A nearest-neighbor V_Ga–As_Ga pair in gallium arsenide (charge 0, spin 1/2, about C1 symmetry, nucleus: As with 3 Ga at 2.43 to 2.46 Å, with the most spin) was studied in HSE06 (remark: probably depends on the cell's size; the isotropic part lacks core polarization; in a test radical the isotropic part was over 25% off the all-electron value), where its principal ⁷⁵As hyperfine value (smallest in size) equals 215 MHz, its principal ⁷⁵As hyperfine value (middle in size) equals 217 MHz and its principal ⁷⁵As hyperfine value (largest in size) equals 701 MHz. Within HSE06, As on Si's site next to Sc on Si's site in 4H-SiC in P63mc (4H polytype, charge +1, spin 1/2, on the hexagonal site of Si and the quasi-cubic site of Si, about Cs symmetry, nucleus: As with 4 C at 1.88 to 1.94 Å, part of the defect, 5.11 Å from the atom with the most spin) (remark: the isotropic part lacks core polarization; in a test radical the isotropic part was over 25% off the all-electron value) is found to have a principal ⁷⁵As hyperfine value (smallest in size) of 0.43 MHz, a principal ⁷⁵As hyperfine value (middle in size) of 0.43 MHz and a principal ⁷⁵As hyperfine value (largest in size) of 0.97 MHz.